First-principles data

GaN (gallium nitride), gallium-site calcium, charge 0, spin 1/2, about Cs symmetry, nucleus: Ga with 4 N at 1.94 to 1.96 Å, 3.4 Å from the atom with the most spin, mean of 2 alike by HSE (remark: the sign means little, as η is near 1) → nuclear quadrupole coupling constant (NQCC) of gallium-69 -5.27 MHz, asymmetry parameter of the electric-field-gradient (EFG) tensor 0.97
beta-Ga2O3 (C2/m), Sn on Ga's site next to a vacancy of Ga, charge -1, spin 1/2, on the Ga site with 4 O at a mean 1.84 Å and the Ga site with 4 O at a mean 1.84 Å, about Cs symmetry, nucleus: Ga with 4 O at 1.83 to 1.86 Å, 4.28 Å from the atom with the most spin by HSE (remark: this charge is never the stable one) → nuclear quadrupole coupling constant (NQCC) of gallium-69 15.5 MHz, asymmetry parameter of the electric-field-gradient (EFG) tensor 0.84, integrated spin magnetization in the atom's Voronoi volume 0.000 electrons